trigonal MoN (P3m1), iridium on the molybdenum site (IrMo), 1 in every 18 substituted by r²SCAN+SOC -> DOS within ~0.4 eV of EF 0.491 states/eV per atom
Mg5PtZn4 (P4/mmm), neutral Zn vacancy (8-fold site), 40-atom cell by r²SCAN+SOC -> DOS within ~0.4 eV of EF 0.295 states/eV per atom
Ba3Cu4P4 (P-3m1) by r²SCAN+SOC -> DOS within ~0.4 eV of EF 0.405 states/eV per atom
tetragonal MgSc2InN (P4/mmm), oxygen on the nitrogen site (ON), 1 in every 8 substituted by PBEsol -> DOS within ~0.4 eV of EF 0.257 states/eV per atom
tetragonal Zr2MoSi2 (P4/mbm), neutral molybdenum monovacancy (VMo), 30 atoms/cell by LDA -> DOS within ~0.4 eV of EF 0.447 states/eV per atom
hexagonal La2Ni2SbP (P-6m2), gold on the nickel site (AuNi) (next to 3 Sb), 1 in every 8 substituted by PBEsol -> DOS within ~0.4 eV of EF 0.614 states/eV per atom
TiW3 (Fm-3m), neutral Ti-on-W antisite (next to 8 W), 32-atom cell by HSE06 -> DOS within ~0.4 eV of EF 0.768 states/eV per atom
tetragonal YCuSi (P4/nmm) by HSE06 -> DOS within ~0.4 eV of EF 0.249 states/eV per atom
tetragonal LaPdZnGe2 (I-4m2), gallium on the zinc site (GaZn), 1 in every 5 substituted by HSE06 -> DOS within ~0.4 eV of EF 0.181 states/eV per atom
cubic Ta2CrRu (Fm-3m) by MS-PBEl -> DOS within ~0.4 eV of EF 0.338 states/eV per atom
hexagonal ZrTiCSe (P6_3mc) by r2SCAN -> DOS within ~0.4 eV of EF 0.283 states/eV per atom
L12 Mn3Ge (Pm-3m), Cd substituting for Mn, 1 in 24 by PBEsol -> DOS within ~0.4 eV of EF 1.092 states/eV per atom, spin polarization around the Fermi energy 35.53 %, total spin moment ms of the cell 41.67 Bohr magnetons, maximum local spin moment 2.060 Bohr magnetons